DFT results

GGA-PBEsol run on β-Si₃N₄(0001) with 6.0 NH₂/nm² and 6.0 NH/nm², band of the N-H stretch of hydrogen-bonded NH2 bonded to two Si (the higher in wavenumber of 2 such; one mode per cell) at the reacting site before the step N-MoF5* + N2H4 → N-MoF4(NHNH2)* + HF (earlier: MoF6 binds at N-H and loses F as HF; one surface proton had also moved), 1.5 nm² cell (remark: such values missed their lab check in r2SCAN+rVV10) finished: harmonic vibrational frequency = 2745 cm^-1
r2SCAN meta-GGA run on alpha-Ge, pair made of the hydrogen interstitial and substitutional phosphorus, at the measured lattice, charge 0, C3v symmetry, local vibrational mode: the 3rd highest of 4, 2-fold degenerate (remark: the structure may be metastable in r2SCAN) finished: harmonic frequency = 340 cm^-1, harmonic vibrational frequency (64-site supercell, single k-point) = 336 cm^-1
GGA-PBEsol run on α-cristobalite SiO2(101) with 4.9 single silanols per nm², band of the Si-O stretch of OH bonded to Si (mixed with the motion of the slab's own bonds; the higher in wavenumber of 2 such; one mode per cell) at the reacting site after the step O-SiH2I* + H2O → O-SiH2(OH)* + HI (earlier: SiH2I2 binds at O-H and loses I as HI), 1.6 nm² cell (remark: such values missed their lab check in r2SCAN+rVV10; the product may have lower forms) finished: harmonic vibrational frequency = 939 cm^-1
PBEsol at r2SCAN's lattice run on Si-I, pair made of the fluorine interstitial and substitutional aluminum, charge 0, C1 symmetry, local vibrational mode: the only one, an asymmetric Si-F-Al stretch finished: harmonic vibrational frequency (64-site supercell, single k-point) = 650 cm^-1
r2SCAN meta-GGA run on monoclinic HfO₂ (P2₁/c, #14), pair made of the nitrogen interstitial and hafnium-site silicon, charge +1, C1 symmetry, local vibrational mode: the highest of 4 (remark: its lab check passed, but had no case like this) finished: harmonic frequency = 1015 cm^-1, harmonic vibrational frequency with the defect's ¹⁴N replaced by ¹⁵N = 997 cm^-1, harmonic wavenumber for ²⁸Si → ³⁰Si isotopic substitution at the Si atom of the defect = 1014 cm^-1, harmonic vibrational frequency with ¹⁸O substituted for ¹⁶O at an O site 1.42 Å from the defect N atom = 999 cm^-1
r2SCAN+rVV10 run on hydroxyl-terminated α-Al₂O₃(0001) (15.3 μ-OH/nm²), band of the O-H stretch of weakly hydrogen-bonded OH bonded to two Al (mixed with the O-H stretch of OH bonded to two Al; one mode per cell) at the reacting site after the step O-H* + SiH2Cl2 → O-SiH2Cl* + HCl, 1.4 nm² cell (remark: such values missed their lab check in r2SCAN+rVV10; the product may have lower forms) finished: harmonic vibrational frequency = 3795 cm^-1, harmonic freq. (deuterated, H → D) = 2763 cm^-1
HSE06 at r2SCAN's lattice run on 4H-CSi, pair made of silicon-site phosphorus and antisite carbon on the silicon sublattice, 4H polytype, charge +1, C1 symmetry, local vibrational mode: the 2nd highest of 7, mostly of atoms other than the defect's C and P, in a phonon gap (remark: its lab check passed, but had no case like this) finished: harmonic frequency = 725 cm^-1
rev-vdW-DF2 run on hydroxylated bixbyite In₂O₃(111) surface with 3.4 bridging OH/nm², band of the rock of CH3 bonded to Si (mixed with the antisymmetric Si-C stretch of CH3 bonded to Si; the 3rd highest in wavenumber of 3 such; 3 modes per cell) at the reacting site after the step O-H* + SiMe3(NMe2) → O-SiMe3* + HNMe2, 1.8 nm² cell (remark: such values missed their lab check in r2SCAN+rVV10; the product may have lower forms) finished: harmonic vibrational frequency (intensity-weighted average) = 660 cm^-1
ωB97X-D3(BJ) run on gaseous ReBr2⁺, quintet, cation of: rhenium dibromide finished: mode 1 harmonic frequency (3 modes sorted low to high) = 60 cm^-1, mode 2 harmonic frequency (3 modes sorted low to high) = 314 cm^-1, mode 3 harmonic frequency (3 modes sorted low to high) = 342 cm^-1